Formula, Space group, Method, Net magnetic moment [μB/atom]
tetragonal Zn2SiTe4, "I-4, #82", r2SCAN+rVV10, 0.00
Y3SbO6, R3, HSEsol, 0.00